First-principles data

cubic MoCo2 (space group Fd-3m) by PBEsol -> formation energy from the elements -0.01 eV atom⁻¹
tetragonal TiTaCN (space group P4/mmm) by WC -> atomic volume 10.3 A^3/atom
orthorhombic GeZrO3 (space group Amm2), keeping the GeSnO3 lattice by PBE (remark: without LO-TO splitting) -> highest-frequency Γ mode without LO–TO splitting 631 1/cm
Ta2Nb3N5 (space group P-6m2), -0.8% biaxial strain in the (0001) plane by LDA -> theoretical band gap 0.00 eV
cubic HfTa3C4 (space group Pm-3m), (111) plane strained biaxially by +3% by PBE -> atomic volume 12.0 A^3/atom
hexagonal GeZnSeTe (space group P-6m2) by rev-vdW-DF2 (remark: doubtful) -> density of states within about 0.2 eV of the Fermi energy 0.141 states/eV per atom
monoclinic TaCr5N6 (space group Cm) by PBE -> density of states within about 0.4 eV of the Fermi energy 0.636 states/eV per atom, spin polarization near EF 4.79 %, maximum local spin moment 0.597 Bohr magnetons
rhombohedral ordered GaTe0.25Se0.5S0.25 (space group R3m), (0001) plane strained biaxially by +3% by PBE+D3(BJ) -> elastic strain energy 12.88 meV/atom, half-trace of the in-plane stress tensor (compression negative) 2.747 GPa
tetragonal YTaO4 (yttrium orthotantalate) (space group P-4m2) by revPBE (remark: doubtful) -> reciprocal of the direction-averaged inverse hole effective mass 1.343 mₑ
orthorhombic YScAlN3 (space group Imm2) by PBEsol (remark: doubtful) -> effective mass of electrons 0.28 mₑ
monoclinic InGa3Al2N6 (space group Cm), (001) plane strained biaxially by +1% by mBJ (remark: doubtful) -> reciprocal of the direction-averaged inverse hole effective mass 0.828 mₑ
zinc-blende Si0.5Ge0.5 (space group F-43m), (110) plane strained biaxially by +1.2% by PBE -> lowest zone-centre optic mode frequency (negative when imaginary) 389.9 1/cm